Calculated properties

Calculations on the Mg–Be complex (Mg_{C}–Be_{C}) in diamond (carbon) (charge +1, spin 1/2, about Cs symmetry, nucleus: C with 4 C at 1.54 to 1.55 Å, 2.39 Å from the atom with the most spin, mean of 2 alike) with PBEsol on HSE06 geometries yield a carbon-13 contact hyperfine coupling of 15.3 MHz, a ¹³C anisotropic hyperfine parameter b (A∥ = a + 2b) of 3.66 MHz and a net spin within the atom's Voronoi cell of 0.026 electrons.
With r2SCAN+rVV10, we obtain for the reaction O-SiH2(NHtBu)* + MeOH → O-SiH2(OMe)* + tBuNH2 (co-reactant's ligand exchange; following O-H* + SiH2(NHtBu)2 → O-SiH2(NHtBu)* + tBuNH2; the grafted Si is bonded to one O of the surface) on α-cristobalite SiO2(101) with 4.9 single silanols per nm² (1.63 nm² cell) (remark: this method missed its lab check on barriers; a higher saddle may lie on the way; the by-product is still bonded; the saddle covers only part of the step) a ΔE‡_rev (adsorbed products → TS) of 0.15 eV.
Calculations on gaseous SiCl3(NHtBu) (name: (tert-butylamino)trichlorosilane) with binary-encounter-Bethe (BEB) theory on G0W0 levels//ωB97X-D3(BJ) (remark: not checked against measurements) yield a total electron ionization cross section at 10 eV of 0.0256 Å², a total electron ionization cross section at 12 eV of 0.326 Å², a total electron ionization cross section at 15 eV of 2.96 Å², a total electron ionization cross section at 20 eV of 9.19 Å², a total electron ionization cross section at 30 eV of 18.0 Å² and a total electron ionization cross section at 50 eV of 25.1 Å².
With PBEsol ΔSCF on r2SCAN geometries, we obtain for the Be–Sc complex (Be_{i}–Sc_{Ga}) in wurtzite gallium nitride (charge +2, atom: Sc with 4 N at 2.05 to 2.16 Å, part of the defect) (remark: such values missed their lab check, which had only other elements) a ΔE_B(Sc 2p) relative to Sc_Ga (q = 0) of 1.07 eV.